Calculated properties

[Zn(C3H4N2)(OH)(H2O)3]+ in aqueous media, trigonal bipyramidal, singlet, ligand bound by 1 ring N, protonated at ring N; ligand, in any protonation state: imidazole by ωB97M-V/SMD//B3LYP-D4 with no outer waters => E(HOMO) -9.376 eV, E_LUMO (possibly a diffuse state) 0.491 eV, solvation energy ΔE_solv in implicit solvent -325.8 kJ/mol, electric dipole moment with respect to the center of mass 6.69 D
amorphous InGaZnO4, O atom (bonded to 2 In, 1 Ga and 1 Zn; 2.53 Å from the defect) at an O vacancy (charge 0; the missing O was bonded to 3 In and 1 Zn; nearest metals Zn at 1.6 Å, In at 1.6 Å, In at 2.3 Å, In at 2.5 Å and Ga at 3.6 Å) by LAK on r2SCAN geometries (remark: such values missed their lab check; a learned potential made the glass) => ¹⁷O quadrupole coupling C_Q (eQV_zz/h) 2.62 MHz
an isolated pair of neutral As and Cd atoms, lowest electronic state found, spin-unrestricted by scalar-relativistic ωB97M-V (remark: unlike r2SCAN's) => 2M_S at R = 0.35 Å 3
silicon, interstitial nitrogen atom (N_i), overall spin moment 0 μB when the defect charge is +1, 1 μB when it is 0 by r2SCAN (remark: the carrier changes its orbital on the way; such barriers missed their lab check, and real ones can be far lower) => classical thermal barrier for hole capture from the 1D configuration-coordinate model, starting charge state 0 0.03 eV, Marcus barrier for valence-band hole capture by the 0 charge state 0.03 eV
RuO4 adsorbed on Ru(0001) already carrying 9.8 O adatoms per square nanometre, cell cross-section 1.02 nm^2 by optB88-vdW//rev-vdW-DF2 (remark: the same calculation in rev-vdW-DF2 missed its lab check on clean surfaces; an adsorbed state may be short-lived; it may split as it lands; a ligand has nearly left the adsorbed molecule; it binds differently on the clean surface) => change in adsorption energy relative to the clean surface (positive = weaker binding) 2.37 eV
initially bare InP(110), after adsorbing 8.2 HF per nm², 1.47 nm² cell by r2SCAN+rVV10 (remark: a rebuilt layer, which a real surface needn't reach) => mean net Bader charge on added F coordinated to 2 In and lying more than 0.6 Å below at least one of them -0.80 e, average bond distance r(F–In) for added F located more than 0.6 Å below the topmost of its 2 bonded In 2.168 Å
the gas-phase ion-pair formation e⁻ + InCl3(NMe3) → InCl3⁻ + NMe3⁺ + e⁻ by B2GP-PLYP-D3(BJ)//ωB97X-D3(BJ) (remark: not checked against measurements) => thermochemical onset at 0 K 6.95 eV
gas-phase dissociative electron attachment e⁻ + Ga(CH2Ph)Cl2 → GaCl2⁻ + CH2Ph by PBE0-D3(BJ)//ωB97X-D3(BJ) (remark: not checked against measurements) => thermochemical onset at 0 K -0.42 eV
amorphous Ga2O3, Ga atom (neighbours O at 1.85, 1.91 and 1.94 Å; H at 1.58 Å; nearest metal Ga at 2.69 Å; 1.58 Å from the defect) at interstitial H (charge -1; as H on metal; nearest metals Ga at 1.6 Å, Ga at 2.1 Å, Ga at 2.8 Å, Ga at 2.8 Å and Ga at 3.5 Å) by r2SCAN (remark: not checked against measurements; a learned potential made the glass; usually not the lowest form at this charge; without the cell's charged background, about 0.2 eV higher per unit of positive charge; with the core hole its sign may differ) => initial-state ΔBE(Ga 1s) vs. the Ga mean in the defect-free film 0.08 eV, initial-state gallium 1s core-electron binding energy minus that of the same atom without the defect -0.03 eV
amorphous Si3N4 with 4.3 NH2 and 4.3 NH per 100 Å² of surface, reaction NH2* + FC6H4NH2 → C6H5FN* + NH3, in-plane cell area 1.16 nm², pressure of the gas 10 Pa by transition-state theory on rev-vdW-DF2//r2SCAN+rVV10 (remark: this method missed its lab check on sticking probabilities; its edge-sharing tetrahedra may be unusually reactive; one patch of a glass that a learned potential made; the adsorbed and transition states count from slightly different forms of the surface; the slab has a lower form; with estimated vibrations) => Arrhenius activation energy of the reaction from the adsorbed state at 250 °C 1.65 eV, log10(k/s⁻¹) from the adsorbed state at 250 °C -4.0
c-indium oxide, carbon-nitrogen pair (C_O–N_O), charge +3, C1 symmetry, local vibrational mode: the 3rd highest of 7 by RPBE at r2SCAN's lattice (remark: its lab check passed, but had no case like this) => mode frequency (harmonic) 969 1/cm
a (111) superlattice of perovskite SrTiO3 and LaScO3, 1 and 1 cation planes in turn, stress-free, space group Pc by r2SCAN+rVV10 (remark: not checked against measurements) => ECoN(La) 7.6, largest deviation of La from its ideal lattice site 0.19 Å, mean Sc–X distance (X = bonded atom) 2.084 Å, length of the shortest bond to any scandium atom 2.079 Å, ECoN(Sc) 6, largest deviation of Sc from its ideal lattice site 0.02 Å
AlCl2/Rh(211) adsorption system by optB88-vdW//rev-vdW-DF2 (remark: the same calculation in rev-vdW-DF2 missed its lab check; some starts fell apart, so it may be short-lived) => E_form (ref. Al(s), HCl(g), H2(g)) -4.98 eV
gaseous ReO2Cl3⁺, doublet, cation of: trichlorodioxorhenium by ωB97X-D3(BJ) => q_Hirshfeld(Re) 0.84 e, net charge on each O atom from Hirshfeld population analysis -0.11 e, minimum Hirshfeld charge on a single Cl atom 0.07 e, max. Hirshfeld charge on one Cl atom 0.16 e, spin population (Hirshfeld) of the rhenium atom 0.01, Hirshfeld spin population ρ_spin of each O 0.00
In-Ga-Zn oxide (amorphous, 5:1:3 metal atomic ratio), Zn atom (bonded to 4 O; 3.32 Å from the defect) at an O vacancy holding two H (charge 0; as two H on metals; the missing O was bonded to 3 In and 1 Ga; nearest metals Ga at 1.9 Å, In at 2.3 Å, In at 2.3 Å, In at 2.4 Å and In at 3.5 Å) by LAK on r2SCAN geometries (remark: such values missed their lab check; a learned potential made the glass) => ⁶⁷Zn NMR quadrupolar coupling parameter C_Q 30.5 MHz
OH-terminated a-Al2O3 (7.2 groups/nm²) following O–H* + Mo[N(CH3)2]4(g) → O–Mo[N(CH3)2]3* + HN(CH3)2(g), reaction Mo(NMe2)3* + H2 → MoH(NMe2)2* + HNMe2, simulation cell cross-section 1.11 nm² by r2SCAN+rVV10 (remark: not checked against measurements; a spin crossing wasn't calculated; a structure isn't fully relaxed; its electronic state is in doubt; one patch of a glass that a learned potential made; the path was followed in a higher electronic state; the precursor's own reaction is doubtful; the slab has a lower form) => energy barrier with respect to the adsorbed state 0.62 eV
KSn2 (space group P6_3/mmc), crystal structure from r2SCAN by r2SCAN + spin-orbit coupling + Boltzmann transport with a constant mean free path (remark: not checked against measurements) => transverse orbital magnetoresistance ratio averaged over three axes for field times mean free path of 100 T nm 3.1 %, transverse orbital magnetoresistance ratio averaged over three axes for field times mean free path of 1000 T nm 60 %, three-axis-averaged longitudinal orbital magnetoresistance at Bλ = 100 T·nm 0.92 %, three-axis-averaged longitudinal orbital magnetoresistance at Bλ = 1000 T·nm 13 %
reaction SiH2(OH)-SiH3 + H2O (Si-Si cleavage, aqueous, Si cluster model), microsolvated by 3 additional waters, in pure water, direct adduct-free channel by LC-ωPBE-D3(BJ)/SMD//B3LYP-D4 (remark: this method missed its lab check; the change with temperature is unreliable) => common logarithm of the transition-state theory (TST) rate per bond per second in pure water at 80 °C -5.7, common logarithm of the transition-state theory (TST) rate per bond per second in pure water at 160 °C -3.7
Ge-for-Se substitution in a freestanding 2H-phase WSe2 monolayer by rev-vdW-DF2 (remark: not checked against measurements) => formation energy when neutral (from diamond-structure Ge and solid Se) 3.04 eV
hydroxylated (101) surface of α-cristobalite SiO2 with 4.9 single silanol groups nm⁻², etch step (*O)SiF3 + HCl(g) → *OH + SiClF3(g) (HCl breaking the last Si-O back bond; once the site has reacted with 2 HF), 1.63 nm^2 surface supercell by transition-state theory on r2SCAN+rVV10 (remark: this method missed its lab check on barriers) => log10 r (r in s⁻¹ per free site) from the gas phase at 1 Torr, 25 °C -12.7, log10 r (r in s⁻¹ per free site) from the gas phase at 1 Torr, 250 °C -6.5, log10 r (r in s⁻¹ per free site) from the gas phase at 1 Torr, 600 °C -3.1, log10 of the first-order rate constant in s⁻¹ for reaction of the adsorbed reactant at 25 °C -10.5, log10 of the first-order rate constant in s⁻¹ for reaction of the adsorbed reactant at 250 °C -1.0, log10 of the first-order rate constant in s⁻¹ for reaction of the adsorbed reactant at 600 °C 4.0
m-phase HfO2 with P21/c symmetry, σ = 0 by r2SCAN (remark: not checked against measurements) => mean high-frequency relative permittivity 4.55
P42/mnm phase of SnO2 in which tungsten substitutes for 3.12% of the tin atoms (8.6×10²⁰ dopants per cm³), neutral dopants in a periodic supercell, undoped r2SCAN lattice parameters, without SOC by LAK on r2SCAN geometries (remark: not checked against measurements) => EF − EC (undoped host with the same number of electrons in jellium) 1.076 eV
bare (010) surface of NiSi (space group Pnma, b < a and b < c), N atom (bonded to C and N, and to Si of the surface) of intact adsorbed benzotriazole, adsorbed at an areal density of 0.89/nm² by PBEsol ΔSCF on r2SCAN+rVV10 geometries (remark: not checked against measurements; the thin slab distorts; the surface is metastable, as it has a lower form) => core-level N 1s binding-energy shift (relative to N bonded to N and C in gaseous benzotriazole, after adding the adsorbate-free surface's work function) -1.22 eV
copper (space group Fm-3m), decohesion at a (110) layer of interstitial hydrogen atoms, H coverage 2.77 atoms nm⁻² or 1 per 4 primitive 1×1 cells, no net cell charge, cleavage through a 1.26 Å interlayer gap, H on the relaxed free surface after separation by r2SCAN => workfunction (of the face with H) 4.7 eV